Task: estimate the DFT (PBEsol) result for HfScIn (P4/nmm).
Answer: electronic density of states near the Fermi level (within about 0.2 eV) 0.870 states/eV per atom

Task: estimate the r2SCAN+SOC result for LaGa2 (P6/mmm).
Answer: electronic density of states near the Fermi level (within about 0.2 eV) 0.457 states/eV per atom and average Fermi velocity 5.218 10⁵ m/s

Task: estimate the DFT (PBEsol) result for LaFeAl₄Ge₂ (R3̄m).
Answer: electronic density of states near the Fermi level (within about 0.2 eV) 0.550 states/eV per atom, arithmetic mean of the Voigt and Reuss shear moduli 47.67 GPa, Hill-averaged Young's modulus 121.4 GPa, elastic constant C11 151.4 GPa, elastic constant C12 58.33 GPa and elastic constant C13 57.94 GPa

Q: What does DFT (LDA) give for Ta₃Ir₂NiZnAl₂ (Amm2)?
A: The electronic density of states near the Fermi level (within about 0.2 eV) is 0.339 states/eV per atom.

Task: estimate the mBEEF result for ErPdCu₄ (F4̄3m).
Answer: electronic density of states near the Fermi level (within about 0.2 eV) 1.653 states/eV per atom, spin polarisation near the Fermi level -68.64 % and highest spin magnetic moment among all atomic sites 2.463 μB

Q: What does WC give for ZnZr₃Ti₂ (P4/mmm) (keeping the MgZr₃Ti₂ lattice)?
A: The electronic density of states near the Fermi level (within about 0.2 eV) is 1.373 states/eV per atom.

Q: What does DFT (LDA) give for FeNi₂ZnN (P4/mmm)?
A: The electronic density of states near the Fermi level (within about 0.2 eV) is 0.948 states/eV per atom, the spin polarisation near the Fermi level is -10.54 % and the highest spin magnetic moment among all atomic sites is 1.552 μB.

Task: estimate the DFT (PBEsol) result for Ta₃NbW₂Ag₂ (Pmm2).
Answer: electronic density of states near the Fermi level (within about 0.2 eV) 0.861 states/eV per atom, arithmetic mean of the Voigt and Reuss shear moduli 64.40 GPa, Hill-averaged Young's modulus 174.6 GPa, polycrystalline Poisson's ratio ν (Hill average) 0.356, polycrystalline P-wave velocity 4.393 km/s and transverse elastic wave velocity in the polycrystal 2.078 km/s